According to DFT (PBE), Ni2CuSn (space group Fm-3m) (+2.4% uniaxial strain along [111], other dimensions held) has a mean distance to the closest neighbouring atom of 2.599 angstrom, a shortest Cu nearest-neighbour distance of 2.596 angstrom and a d_max from Cu to its first coordination shell of 2.674 angstrom.
At the PBE+D3(BJ) level, monoclinic VPt2S6 (space group #12) shows an enthalpy of formation of -0.55 eV/atom.